Simulation summary

r2SCAN+rVV10 predicts that rhombohedral RbKPtH2 (R3m) has a mean atomic volume of 26.1 Å^3/atom.
DFT (PBEsol) predicts that tetragonal CuAl3P2Se2 (P-4m2) has a lowest optical phonon frequency at Γ (imaginary shown as negative) of 60.06 cm^-1.